Calculated properties

[HSE12s] Nb3Mn5Co3Zn [#156]: density of states within about 0.4 eV of the Fermi level = 0.498 states/eV per atom, spin polarisation near the Fermi level = 0.32 %, largest spin moment on one atom = 3.764 μB
[AM05] Ca2Cd3Cu2 [#12]: density of states within about 0.2 eV of the Fermi level = 0.473 states/eV per atom
[HSE] Ru4CoAu4 [I4/mmm], -3.6% biaxial strain in the (100) plane: net magnetic moment = 0.79 μB/atom
[r2SCANh] cyclododecasulfur (elemental sulfur), (001) plane strained biaxially by +3%: theoretical smallest direct gap = 3.311 eV
[GGA-PBEsol] Li2SiSe3 [Cc]: elastic Debye temperature = 216.5 K
[r²SCAN] CsRbIrCl4Br2 [#119]: volume = 30.2 Å³/atom
[GGA-PBEsol] GdHgGa [#194]: volume = 21.9 Å³/atom
[HSE] ordered Mg0.5Zn0.25Hg0.25Se [#8]: shortest distance from Se to its first shell of neighbours = 2.471 Å, longest distance from Se to its first shell of neighbours = 2.671 Å
[r²SCAN] VNiGe [#187], +1.5% shear deformation between [0001] and [1-100]: theoretical band gap = 0.00 eV
[r2SCAN0] ordered BiScSe2Te0.25S0.75 [#6], cell parameters taken from Bi4As4Se8TeS3: theoretical smallest direct gap = 2.026 eV
[LAK] RuPd3 [#221]: formation energy = 0.25 eV/atom
[SevenNet-l3i5 (machine-learned potential)] Zr4Ti4Ag3Hg [#107]: shear modulus (Hill average) = 29.94 GPa, Young's modulus (Hill average) = 81.86 GPa, elastic constant C11 = 144.5 GPa, elastic constant C12 = 69.19 GPa, elastic constant C13 = 87.82 GPa, elastic constant C33 = 148.6 GPa